Na7LiTe4 in P-43m; HSE (remark: doubtful: it includes the strain energy of another functional's geometry); alloy formation enthalpy from the Fm-3m parent compounds Li2Te and Na2Te 15.82 meV/atom